With rev-vdW-DF2, we obtain for SiF$_2$CH$_3$(ads) on CoSi$_2$(110) with Co/Si termination a shortest Si-Co distance (adsorbate Si, surface Co) of 2.29 Å, a C–H bond distance in the adsorbate of 1.10 Å, a C–Si bond distance in the adsorbate of 1.87 Å and a Si–F bond distance in the adsorbate of 1.63 Å.